We ran DFT-r2SCAN on Gd2Co7-type La2Co7 and found that its crystallographic density D_x is 8.25 g/cm3, its cohesion energy is 4.49 eV/atom and its electronic density of states at the Fermi level N(E_F) is 0.897 per eV per atom.